Simulation summary

Within r2SCAN+rVV10, C9H15NOS (No. 2) is found to have a distance between the nearest hydrogen and oxygen atoms of 1.00 Å, a distance between the nearest carbon and hydrogen atoms of 1.08 Å, a nearest-neighbour spacing d(C–C) of 1.37 Å, a distance between the nearest carbon and nitrogen atoms of 1.46 Å and a distance between the nearest carbon and sulfur atoms of 1.71 Å.

Within r2SCAN, Mg3TiPd2 (No. 227) is found to have a distance between the nearest titanium and palladium atoms of 2.62 Å and a distance between the nearest magnesium and palladium atoms of 2.79 Å.

BiCdF6 (No. 163) was studied in r2SCAN, where its distance between the nearest bismuth and fluorine atoms equals 2.14 Å and its distance between the nearest cadmium and fluorine atoms equals 2.21 Å.

Within r2SCAN+rVV10, Y6Sn2SbTe3 (No. 12) is found to have a distance between the nearest yttrium and tin atoms of 3.01 Å, a distance between the nearest yttrium and antimony atoms of 3.05 Å and a distance between the nearest yttrium and tellurium atoms of 3.14 Å.

Within r2SCAN, HfPd6Cu (P4/mmm) is found to have a nearest-neighbour spacing d(Pd–Pd) of 2.74 Å, a distance between the nearest palladium and copper atoms of 2.75 Å and a distance between the nearest hafnium and palladium atoms of 2.78 Å.

Within r2SCAN, Sr2Pd12Ga7 (No. 174) is found to have a distance between the nearest palladium and gallium atoms of 2.45 Å, a distance between the nearest strontium and palladium atoms of 3.21 Å and a distance between the nearest strontium and gallium atoms of 3.29 Å.

Cu2C2N3H2Br2 (No. 15) was studied in r2SCAN, where its distance between the nearest carbon and hydrogen atoms equals 1.08 Å, its distance between the nearest carbon and nitrogen atoms equals 1.32 Å, its distance between the nearest copper and nitrogen atoms equals 1.93 Å and its distance between the nearest copper and bromine atoms equals 2.37 Å.

Na2CeTiCl8 (No. 10) was studied in r2SCAN+U+rVV10, where its distance between the nearest titanium and chlorine atoms equals 2.37 Å, its distance between the nearest cerium and chlorine atoms equals 2.69 Å and its distance between the nearest sodium and chlorine atoms equals 2.71 Å.

Within r2SCAN, HfTa3Mo4 (P4/mmm) is found to have a distance between the nearest tantalum and molybdenum atoms of 2.79 Å and a distance between the nearest hafnium and molybdenum atoms of 2.82 Å.

Within r2SCAN+U, MnIrO4 (No. 30) is found to have a distance between the nearest manganese and oxygen atoms of 1.92 Å and a distance between the nearest iridium and oxygen atoms of 1.97 Å.

C2H4CdIN5 (No. 14) was studied in r2SCAN+rVV10, where its distance between the nearest nitrogen and hydrogen atoms equals 1.01 Å, its distance between the nearest carbon and nitrogen atoms equals 1.32 Å, its distance between the nearest cadmium and nitrogen atoms equals 2.19 Å and its distance between the nearest cadmium and iodine atoms equals 2.72 Å.

PaTcSiH2 (Cmcm) was studied in r2SCAN, where its distance between the nearest technetium and hydrogen atoms equals 1.77 Å, its distance between the nearest protactinium and hydrogen atoms equals 2.25 Å and its distance between the nearest technetium and silicon atoms equals 2.61 Å.

SrCa2Ag2 (No. 139) was studied in r2SCAN, where its nearest-neighbour spacing d(Ag–Ag) equals 2.76 Å, its distance between the nearest calcium and silver atoms equals 3.14 Å and its distance between the nearest strontium and silver atoms equals 3.71 Å.

Within r2SCAN, Hf2Mn17 (No. 1) is found to have a nearest-neighbour spacing d(Mn–Mn) of 2.43 Å and a distance between the nearest hafnium and manganese atoms of 3.00 Å.

Within r2SCAN, YNi2Al (No. 59) is found to have a distance between the nearest nickel and aluminum atoms of 2.42 Å and a distance between the nearest yttrium and nickel atoms of 2.78 Å.

C20H13ClO2S (No. 2) was studied in r2SCAN+rVV10, where its distance between the nearest carbon and hydrogen atoms equals 1.08 Å, its distance between the nearest carbon and oxygen atoms equals 1.36 Å, its nearest-neighbour spacing d(C–C) equals 1.38 Å, its distance between the nearest oxygen and sulfur atoms equals 1.49 Å and its distance between the nearest carbon and chlorine atoms equals 1.74 Å.

Ca2Ag3RuO6 (No. 12) was studied in r2SCAN, where its distance between the nearest ruthenium and oxygen atoms equals 1.97 Å, its distance between the nearest silver and oxygen atoms equals 2.06 Å and its distance between the nearest calcium and oxygen atoms equals 2.32 Å.

Within r2SCAN, Ti6ZnGa (No. 123) is found to have a distance between the nearest titanium and gallium atoms of 2.83 Å, a nearest-neighbour spacing d(Ti–Ti) of 2.83 Å and a distance between the nearest titanium and zinc atoms of 2.84 Å.

Within r2SCAN, Ti2Sn3 (No. 64) is found to have a distance between the nearest titanium and tin atoms of 2.78 Å.

TiNbSn (No. 194) was studied in r2SCAN, where its distance between the nearest titanium and tin atoms equals 2.75 Å and its nearest-neighbour spacing d(Nb–Nb) equals 2.82 Å.

Hf2ZnIn (No. 123) was studied in r2SCAN, where its distance between the nearest hafnium and indium atoms equals 3.01 Å and its distance between the nearest hafnium and zinc atoms equals 3.01 Å.

Within r2SCAN+rVV10, MnZr6I12 (No. 148) is found to have a distance between the nearest manganese and zirconium atoms of 2.43 Å and a distance between the nearest zirconium and iodine atoms of 2.90 Å.

CaUTaO6 (P-31c) was studied in r2SCAN+U, where its distance between the nearest tantalum and oxygen atoms equals 1.99 Å, its distance between the nearest uranium and oxygen atoms equals 2.15 Å and its distance between the nearest calcium and oxygen atoms equals 2.42 Å.

Nd3Ag4Sn4 (No. 71) was studied in r2SCAN, where its distance between the nearest silver and tin atoms equals 2.77 Å, its distance between the nearest neodymium and tin atoms equals 3.25 Å and its distance between the nearest neodymium and silver atoms equals 3.31 Å.